Computed values

At the LDA level, MoTaSSe3 (P3m1, trigonal) shows a DOS within ~0.2 eV of E_F of 0.455 states/eV per atom.

According to WC, VTaTi2Si4 (Pmmm, orthorhombic) (under uniaxial strain of +0.75% in the [010] direction) has a DOS within ~0.2 eV of E_F of 0.538 states/eV per atom.

At the LDA level, V3Ti3GeSi2 (P-6, hexagonal) (keeping the Ti3Co3GeSi2 lattice) shows a DOS within ~0.2 eV of E_F of 0.883 states/eV per atom.

At the rSCAN level, Ga4SrBa (Pmmm, orthorhombic) (keeping the BaCaGa4 lattice) shows a DOS within ~0.2 eV of E_F of 0.458 states/eV per atom.

At the r2SCAN level, SnWS4 (Cmmm, orthorhombic) shows a DOS within ~0.2 eV of E_F of 0.381 states/eV per atom.

According to r²SCAN+SOC, BiO2 (P42/mnm) (+3.6% uniaxial strain along [001]) has a DOS within ~0.2 eV of E_F of 0.347 states/eV per atom.

According to PBEsol, CoFe (Pmm2) (-2% biaxial strain in the (001) plane) has a DOS within ~0.2 eV of E_F of 0.928 states/eV per atom, a spin polarisation of the electronic states near the Fermi level of -58.93 %, a maximum local spin moment of 2.563 Bohr magnetons and a ⟨σ_∥⟩ (tension positive) of -9.502 GPa. Measurements on unstrained CoFe (CuZn type, Pm-3m) find an ordered moment of 3 μB (for Fe, ordered state).

According to LDA, HfTaCN (P3m1) has a DOS within ~0.2 eV of E_F of 0.670 states/eV per atom and an average Fermi velocity of 3.222 10⁵ m/s.